Calculated properties

Calculations on the MnAuAg (110) surface (I4mm, tetragonal) (9.4 Å thick layer) with GGA-PBEsol yield a surface energy γ of 1.25 J m-2.
Calculations on In2Al3GaTe5Se (Cm, monoclinic) with r2SCAN+D3(BJ) yield an electron effective mass m* of 0.27 mₑ.
With SevenNet-l3i5 (machine-learned potential), we obtain for the CoCuAl3 (11-20) surface (R3m, rhombohedral) (5.5 Å thick layer) a surface energy γ of 1.15 J m-2.
With HSE06 hybrid DFT, we obtain for a neutral Nb monovacancy (next to 2 Nb and 6 Ta) in Ta13Nb3 (Amm2, orthorhombic) (32-atom host supercell) (remark: doubtful) a N(E) within ~0.4 eV of EF of 0.973 states/eV per atom.
With r2SCAN+D3(BJ), we obtain for TiTaMo2 (P4mm, tetragonal) a N(E) within ~0.4 eV of EF of 0.974 states/eV per atom.
With r2SCAN meta-GGA, we obtain for the Pd4BiAs3 (010) surface (Imm2, orthorhombic) (18.0 Å thick layer) an electron work function of 5.05 eV.
With BEEF-vdW, we obtain for the (110) surface of Zr3AlN (Cmcm) (6.4 Å film) a theoretical electronic band gap of 0.00 eV.
Calculations on the MoRuGe4 (100) surface (P2_1/m, monoclinic) (6.3 Å thick layer) with r2SCAN meta-GGA yield a surface energy γ of 1.38 J m-2.
With GGA-PBEsol, we obtain for Al substituting for Ga in Ca2Pt2Ga (P-1) (1 in 6) a substitutional energy of -0.15 eV.
With r2SCAN meta-GGA, we obtain for the Au2Al (001) surface (Pnma, orthorhombic) (8.9 Å thick layer) a surface energy γ of 1.07 J m-2.
Calculations on Cd incorporated on the Ga sublattice (site 2 of 7) in Ga7AlP4As4 (R3m, rhombohedral) (x_Cd = 14.3%) with vdW-DF (remark: doubtful: the k-mesh, or the interpolation on it, may be too coarse) yield a net spin magnetisation per cell of 0.137 μB and a max. atomic spin moment ms of 0.096 μB.
Calculations on Au3GeSb (P-1) with MS-PBEl (remark: doubtful: it includes the strain energy of another functional's geometry) yield a ΔHf of -0.04 eV per atom.
Calculations on Au6CuIn2 (P4_2/mnm, tetragonal) with AM05 yield a N(E) within ~0.4 eV of EF of 0.249 states/eV per atom.
With HSE06 hybrid DFT, we obtain for the Sc8InS4 (101) surface (I4/m, tetragonal) (3.4 Å thick layer) a theoretical electronic band gap of 0.00 eV.
Calculations on the SrRuIrSi2 (100) surface (I-4m2, tetragonal) (8.3 Å thick layer) with MACE-MPA-0 (machine-learned potential) yield a surface energy γ of 1.59 J m-2.
With r2SCAN meta-GGA, we obtain for Al incorporated on the Ga sublattice (site 2 of 3) in InGa2As3 (Pmm2, orthorhombic) (1 out of 8) a length of lattice vector a of 4.105 angstrom, a unit-cell edge length b of 12.34 angstrom, a lattice constant c of 5.821 angstrom, a ⟨d⟩ from the doped site to its 4 NNs of 2.468 angstrom and a relative change in mean atomic volume of 0.115 %.